DFT results

At the r²SCAN level, SrPd5Si2 [Immm, orthorhombic] shows an unscreened intraband plasma energy of 4.25 eV, a lowest bare plasma energy over all polarisations of 3.22 eV, a lowest plasmon frequency of 14.42 eV, a −Re(ε)/Im(ε) at a wavelength of 633 nm of 0.26, a solar absorptance of an opaque sample of 39 % and a daylight transmittance of a 10 nm film of 28 %.
According to r²SCAN, Sr2RhPd3As4 [P-4m2, tetragonal] has an unscreened intraband plasma energy of 4.00 eV, a lowest bare plasma energy over all polarisations of 1.67 eV, a lowest plasmon frequency of 14.84 eV, a −Re(ε)/Im(ε) at a wavelength of 633 nm of 0.57, a solar absorptance of an opaque sample of 41 % and a daylight transmittance of a 10 nm film of 46 %.
At the r²SCAN level, Ti3Ru4Al [I4/mmm, tetragonal] shows an unscreened intraband plasma energy of 4.14 eV, a lowest bare plasma energy over all polarisations of 3.56 eV, a lowest plasmon frequency of 16.31 eV, a solar absorptance of an opaque sample of 46 %, a daylight transmittance of a 10 nm film of 11 % and a width of the photon-energy range with hyperbolic dispersion of 0.00 eV.
According to r²SCAN, MoCrGa [I4mm, tetragonal] has an unscreened intraband plasma energy of 2.04 eV, a lowest bare plasma energy over all polarisations of 1.51 eV, a lowest plasmon frequency of 19.79 eV, a solar absorptance of an opaque sample of 45 %, a daylight transmittance of a 10 nm film of 15 % and a width of the photon-energy range with hyperbolic dispersion of 0.00 eV.
According to r²SCAN, Ti2AuGa [P4/mmm] has an unscreened intraband plasma energy of 4.27 eV, a lowest bare plasma energy over all polarisations of 2.68 eV, a lowest plasmon frequency of 13.46 eV, a solar absorptance of an opaque sample of 44 %, a daylight transmittance of a 10 nm film of 25 % and a width of the photon-energy range with hyperbolic dispersion of 0.00 eV.
At the r²SCAN level, Ba2Au6Si3 [P-62m, hexagonal] shows an unscreened intraband plasma energy of 3.82 eV, a lowest bare plasma energy over all polarisations of 3.55 eV, a lowest plasmon frequency of 11.66 eV, a −Re(ε)/Im(ε) at a wavelength of 633 nm of 0.19, a solar absorptance of an opaque sample of 44 % and a daylight transmittance of a 10 nm film of 37 %.
According to r²SCAN, Y3Zn4Al7 [C2/m] has an unscreened intraband plasma energy of 4.17 eV, a lowest bare plasma energy over all polarisations of 3.42 eV, a lowest plasmon frequency of 14.47 eV, a solar absorptance of an opaque sample of 39 %, a daylight transmittance of a 10 nm film of 16 % and a width of the photon-energy range with hyperbolic dispersion of 0.00 eV.
According to r²SCAN, Au2PtAl [P4mm, tetragonal] has an unscreened intraband plasma energy of 7.01 eV, a lowest bare plasma energy over all polarisations of 6.57 eV, a −Re(ε)/Im(ε) at a wavelength of 633 nm of 1.4, a solar absorptance of an opaque sample of 27 %, a daylight transmittance of a 10 nm film of 38 % and a width of the photon-energy range with hyperbolic dispersion of 0.00 eV.
At the r²SCAN level, Zr2Pt2In [P4/mbm, tetragonal] shows an unscreened intraband plasma energy of 4.23 eV, a lowest bare plasma energy over all polarisations of 2.75 eV, a lowest plasmon frequency of 13.53 eV, a solar absorptance of an opaque sample of 42 %, a daylight transmittance of a 10 nm film of 22 % and a width of the photon-energy range with hyperbolic dispersion of 0.00 eV.
According to r²SCAN, Ca2Cu3Zn2 [C2/m, monoclinic] has an unscreened intraband plasma energy of 5.52 eV, a lowest bare plasma energy over all polarisations of 3.59 eV, a lowest plasmon frequency of 11.03 eV, a −Re(ε)/Im(ε) at a wavelength of 633 nm of 1.4, a solar absorptance of an opaque sample of 29 % and a daylight transmittance of a 10 nm film of 47 %.
According to r²SCAN, MgPdIn [I4mm] has an unscreened intraband plasma energy of 6.32 eV, a lowest bare plasma energy over all polarisations of 5.19 eV, a lowest plasmon frequency of 11.58 eV, a −Re(ε)/Im(ε) at a wavelength of 633 nm of 0.33, a solar absorptance of an opaque sample of 36 % and a daylight transmittance of a 10 nm film of 25 %.
At the r²SCAN level, Pd2PtTe2 [Ibam, orthorhombic] shows an unscreened intraband plasma energy of 3.78 eV, a lowest bare plasma energy over all polarisations of 3.38 eV, a lowest plasmon frequency of 16.55 eV, a −Re(ε)/Im(ε) at a wavelength of 633 nm of 0.21, a solar absorptance of an opaque sample of 41 % and a daylight transmittance of a 10 nm film of 32 %.